Calculated properties

| crystal | symmetry | theory | result |
|---|---|---|---|
| Cu3Ag | P21/m | DFT-r2SCAN | Cu–Cu nearest-neighbor distance 2.45 Å; Cu–Ag nearest-neighbor distance 2.63 Å |
| Ba2 S5 Sb1 Tl1 | Cmc2$_{1}$ | r2SCAN+rVV10 | Sb–S nearest-neighbor distance 2.46 Å; Tl–S nearest-neighbor distance 2.49 Å; Ba–S nearest-neighbor distance 3.13 Å |